Computed values

rutile titanium dioxide [P42/mnm], Os atom occupying a Ti lattice site, charge +1, spin 3/2, about D2h symmetry, nucleus: Ti with 6 O at 1.89 to 2.01 Å, 3.02 Å from the atom with the most spin, mean of 2 alike; r2SCAN on HSE06 geometries (remark: not checked against measurements); nuclear quadrupole coupling constant CQ of ⁴⁷Ti: -15.3 MHz